Computed values

Within rMS-RPBEl, In$_{2}$GaSb$_{3}$ in C2/m is found to have a density of states within about 0.4 eV of the Fermi level of 0.597 states/eV per atom. Within AM05, Ba2Pt3CuGe4 in C222 is found to have a density of states within about 0.4 eV of the Fermi level of 0.516 states/eV per atom.